With PBEsol, we obtain for Cr4Tc2NiAl2B6 in Cmmm a shear modulus of 159 GPa and a tensile modulus of 396 GPa.
With r²SCAN, we obtain for the (110) surface of Ni3Pd2Cu in P4/mmm a workfunction of 4.84 eV.
Calculations on BiGeNbSe6 in C2/c with r2SCAN+rVV10 yield a net magnetic moment μ of 0.00 μ_B/atom.
Calculations on ScBe2B12 in Fm-3m with r²SCAN yield a ΔEf of 0.08 eV atom⁻¹.